{"compound": "amorphous SiO2 (4.1 F nm⁻²)", "system": "ligand transfer F* + NbCl5 → Cl* + NbFCl4, which hands Cl to a top Si atom (originally bonded to 3 O and 1 F), surface unit cell of 1.45 nm²", "method": "transition-state theory on r2SCAN+rVV10", "remark": "this method missed its lab check on barriers; one patch of a glass that a learned potential made; the surface is metastable, as it has a lower form", "log10 of the rate in s⁻¹ at which a free site reacts over the barrier with the gas at 1 Torr, 150 °C": -7.9, "log10 of the rate in s⁻¹ at which a free site reacts over the barrier with the gas at 1 Torr, 250 °C": -6.4, "log10 of the rate in s⁻¹ at which a free site reacts over the barrier with the gas at 1 Torr, 350 °C": -5.4, "log10 of the kinetic constant in s⁻¹ for the adsorbed molecule passing over the barrier at 150 °C": -3.3, "log10 of the kinetic constant in s⁻¹ for the adsorbed molecule passing over the barrier at 250 °C": -0.4, "log10 of the kinetic constant in s⁻¹ for the adsorbed molecule passing over the barrier at 350 °C": 1.5}
{"compound": "non-crystalline Si3N4 with areal densities of 4.3 fluorine atoms/nm² and 4.3 NH groups/nm²", "system": "etch step (*N)2(*NH)SiF + COF2(g) → (*N)2SiF2 + *NH(COF) (COF2 breaking the Si-N back bond (to *NH)), site: Si, initial bonds: F 1.59 Å, N 1.69 Å, N 1.80 Å, N 1.84 Å, bond broken: 1.69 Å, cell area: 1.16 nm²", "method": "transition-state theory on r2SCAN+rVV10", "remark": "this method missed its lab check on barriers; its edge-sharing tetrahedra may be unusually reactive; one patch of a glass that a learned potential made; one site of one small amorphous model; the path runs on past a lower adduct; the surface is metastable, as it has a lower form", "log base 10 of the number of barrier crossings per second per open site from the gas at 25 °C and 1 Torr": -23.8, "log base 10 of the number of barrier crossings per second per open site from the gas at 250 °C and 1 Torr": -13.4, "log base 10 of the number of barrier crossings per second per open site from the gas at 600 °C and 1 Torr": -7.8, "log base 10 of the per-second reaction rate constant of the adsorbed species at 25 °C": -19.6, "log base 10 of the per-second reaction rate constant of the adsorbed species at 250 °C": -6.6, "log base 10 of the per-second reaction rate constant of the adsorbed species at 600 °C": 0.2}
{"compound": "Br-terminated Ge(100)-(2×1) (one Br per dimer atom)", "system": "etch step Br2(g) → Br (on a further Ge) + Br (on the site's neighbour Ge and the site's own Ge), with the surface's Ge-Ge (the named bond) parted (the first reaction of Br2 near the Ge-Ge back bond of (*Ge)2(*GeBr)GeBr), 1.28 nm² supercell", "method": "transition-state theory on rev-vdW-DF2//r2SCAN+rVV10", "remark": "r2SCAN+rVV10 missed its lab check on barriers; a higher saddle may lie on the way; another bond may react more easily", "log base 10 of the number of barrier crossings per second per open site from the gas at 25 °C and 1 Torr": -7.3, "log base 10 of the number of barrier crossings per second per open site from the gas at 250 °C and 1 Torr": -3.3, "log base 10 of the number of barrier crossings per second per open site from the gas at 600 °C and 1 Torr": -1.1, "log base 10 of the per-second reaction rate constant of the adsorbed species at 25 °C": -1.0, "log base 10 of the per-second reaction rate constant of the adsorbed species at 250 °C": 4.6, "log base 10 of the per-second reaction rate constant of the adsorbed species at 600 °C": 7.6}
{"compound": "Si(110) surface with all other surface sites capped by H", "system": "reaction Si2H6(g) → SiH3* + SiH3* (dissociative adsorption) at two top atoms that face each other across a trough (bare Si and bare Si), surface cell area 1.25 nm²", "method": "transition-state theory on HSE06-D3(BJ)//r2SCAN+rVV10", "remark": "r2SCAN+rVV10 missed its lab check on barriers; a barrierless path may exist", "decadic logarithm of the rate per available site in 1/s, from the gas phase over the barrier, at 1 Torr and 400 °C": 1.8, "decadic logarithm of the rate per available site in 1/s, from the gas phase over the barrier, at 1 Torr and 600 °C": 2.0, "decadic logarithm of the rate per available site in 1/s, from the gas phase over the barrier, at 1 Torr and 800 °C": 2.2, "decadic logarithm of the rate per available site in 1/s, from the gas phase over the barrier, at 1 Torr and 1000 °C": 2.3, "log10[k(400 °C)/s⁻¹], starting from the adsorbed state": 8.1, "log10[k(600 °C)/s⁻¹], starting from the adsorbed state": 8.8}